First-principles data

1. Ru (space group Fm-3m), W_Ru at the (111) CTB: r2SCAN meta-GGA (remark: not checked against measurements; the reference site may not be converged) E_seg at the site nearest the fault plane, negative for binding -0.037 eV, ΔE_seg (most favorable site near the fault, negative = segregation favored) -0.046 eV
2. Ag in place of one Si atom in the top plane of the Co/Si-terminated CoSi(100) surface: BEEF-vdW on rescaled rev-vdW-DF2 geometries (remark: the same calculation in rev-vdW-DF2 missed its lab check on pure metals) E_seg (vs. equivalent site 4.4 Å deep, negative when this site is preferred) -1.52 eV
3. W (space group Im-3m), rhenium on the tungsten sublattice at the γ_us configuration for (110) slip by 1/2[1-11]: RPBE on r2SCAN geometries (remark: not checked against measurements) E_seg at the site nearest the fault plane, negative for binding -0.227 eV
4. SiC (space group P6_3mc), substitutional Te on the Si site at the (4,1) stacking fault on the (0001) plane, 4H polytype, Zhdanov notation read towards the Si face, charge state 0: HSE06 on r2SCAN geometries (VASP) (remark: not checked against measurements) segregation energy E_seg from a hexagonal site in the bulk to the site nearest the stacking-fault plane (negative values indicate attraction) -0.256 eV, segregation energy at the most stable site near the fault (relative to the bulk hexagonal site, negative if bound) -0.293 eV
5. AlN (space group P6_3mc), Ti solute atom at an Al lattice site near the I1 SF on (0001), charge state +1: HSE06 on r2SCAN geometries (remark: not checked against measurements) dopant segregation energy at the site closest to the fault plane, taken from the side of the polar fault with the lower dopant energy, negative values meaning segregation is favored 0.057 eV, minimum segregation energy over sites near the planar fault, for the side of the polar fault on which the defect has the lower energy, negative if bound to the fault 0.009 eV
6. Si (space group Fd-3m), Tl_Si at the (111) CTB, charge state -1: r2SCAN (VASP) (remark: not checked against measurements) E_seg at the site nearest the fault plane, negative for binding -0.089 eV
7. GaN (space group P63mc), Mn on Ga's site at the I1 stacking fault on (0001), charge -1: PBEsol on r2SCAN geometries (remark: not checked against measurements) dopant segregation energy at the site closest to the fault plane, taken from the side of the polar fault with the lower dopant energy, negative values meaning segregation is favored 0.051 eV, minimum segregation energy over sites near the planar fault, for the side of the polar fault on which the defect has the lower energy, negative if bound to the fault -0.020 eV
8. Cu (space group Fm-3m), Pb_Cu at the (111) CTB: RPBE on r2SCAN geometries (remark: not checked against measurements) E_seg at the site nearest the fault plane, negative for binding -0.047 eV
9. ZnO (space group P6_3mc), Br replacing O at the I_2 fault, (0001) plane,, charge state +1: r2SCAN meta-GGA (remark: not checked against measurements) dopant segregation energy at the site closest to the fault plane, taken from the side of the polar fault with the lower dopant energy, negative values meaning segregation is favored -0.028 eV, minimum segregation energy over sites near the planar fault, for the side of the polar fault on which the defect has the lower energy, negative if bound to the fault -0.039 eV
10. Rh (space group Fm-3m), Zn on Rh's site at the intrinsic stacking fault on (111): PBEsol on r2SCAN geometries (remark: not checked against measurements) E_seg at the site nearest the fault plane, negative for binding -0.156 eV